Calculations on an O atom (in H3O2Si; bonded to H and O; accepting an H bond from O, donating an H bond to O) of the adsorbed product of the step O-SiH3* + H2O2 → O-SiH2(OOH)* + H2 (earlier: SiH3(NiPr2) binds at O-H and loses NiPr2 as HNiPr2) on hydroxylated α-cristobalite SiO2(101) (single silanols, 4.9 OH/nm²) (surface coverage 0.61 nm⁻²) with r²SCAN ΔSCF on r²SCAN+rVV10 geometries (remark: its lab check passed, but had no case like this; the product may have lower forms; less sure, as electrons probably drifted into a level that the hole pulls down) yield an E_B(O 1s) (adsorbate-free surface E_vac = 0, calibrated to one experimental line) of 539.52 eV, a XPS chemical shift of O 1s from the substrate component of 1.55 eV and an O 1s core-level shift from the substrate line (final-state part only) of 0.08 eV.